Calculated properties

When CF2 adsorbate on 4H-SiC(0001) with a complete Si–H termination layer (coverage 1.02 per nm², reacted: CHF2 (with H from the surface, on Si)) is calculated with rev-vdW-DF2//r²SCAN+rVV10 (remark: not checked against measurements; other products may be lower), the E_ads for reactive adsorption from the gas phase (negative if exothermic) is -2.36 eV.
When 2,2,6,6-tetramethyl-3,5-heptanedione (enol) adsorbed on Si0.5Ge0.5(100)-(2×1), with one H on each dimer atom (coverage 0.41 per nm², reacted: C11H21O2 (with H from the surface, on Si)) is calculated with r²SCAN+rVV10 (remark: not checked against measurements; one random arrangement of the alloy; other products may be lower), the E_ads for reactive adsorption from the gas phase (negative if exothermic) is -1.36 eV.
When acetylacetone (enol) adsorbed on bare hexagonal La2O3(0001) (coverage 0.83 per nm², reacted: split into C5H7O2 (on La) and H (on O), 1 O-H bond opened) is calculated with r²SCAN+rVV10 (remark: other products may be lower), the E_ads for reactive adsorption from the gas phase (negative if exothermic) is -1.92 eV.
When B2H6 on hydroxylated bixbyite Y2O3(111) with 3.1 bridging OH per nm² (coverage 0.52 per nm², reacted: split into BH4 (on Y) and BH2 (on O), 2 B-H bonds opened) is calculated with RPBE-D3//r²SCAN+rVV10 (remark: not checked against measurements; other products may be lower), the E_ads for reactive adsorption from the gas phase (negative if exothermic) is -2.08 eV.
We ran rev-vdW-DF2//r²SCAN+rVV10 on HBr adsorbed on amorphous Si2N2O with 1.7 NH2, 3.4 OH and 3.4 NH per nm² (coverage 0.85 per nm², reacted: split into Br (unbound) and H (on N), 1 Br-H bond opened) (remark: not checked against measurements; one small patch, and a learned potential made the glass; the surface is metastable, as it has a lower form; other products may be lower) and found that its E_ads for reactive adsorption from the gas phase (negative if exothermic) is -1.12 eV.
When CF3COOH adsorbed on Ru(0001), with a full layer of H in fcc hollows (coverage 0.99 per nm², reacted: C2H2O2F3 (with H from the surface, on Ru)) is calculated with rev-vdW-DF2 (remark: not checked against measurements; other products may be lower), the E_ads for reactive adsorption from the gas phase (negative if exothermic) is -0.36 eV.
When BF3 adsorbed on amorphous SiO2 with 4.1 Si-CH3 per nm² (coverage 0.69 per nm², reacted: split into BCH3F2 (with CH3 from the surface, unbound) and F (on Si), 1 B-F bond opened) is calculated with HSE06-D3//r²SCAN+rVV10 (remark: not checked against measurements; one small patch, and a learned potential made the glass; other products may be lower), the E_ads for reactive adsorption from the gas phase (negative if exothermic) is -0.75 eV.
When BCl3 on clean β-Ga2O3(010) (coverage 0.73 per nm², reacted: split into BCl2 (on Ga and O) and Cl (on Ga), 1 B-Cl bond opened) is calculated with rev-vdW-DF2//r²SCAN+rVV10 (remark: not checked against measurements; the surface is metastable, as it has a lower form; other products may be lower), the E_ads for reactive adsorption from the gas phase (negative if exothermic) is -3.73 eV.